Computed values

LaRuNiP2 (I-4m2) was studied in r²SCAN, where its ρλ product along [001] equals 19.96 10⁻¹⁶ Ω m².
Within r²SCAN, hexagonal MoCaB4 (P6/mmm) is found to have a ρλ product along [001] of 41.61 10⁻¹⁶ Ω m².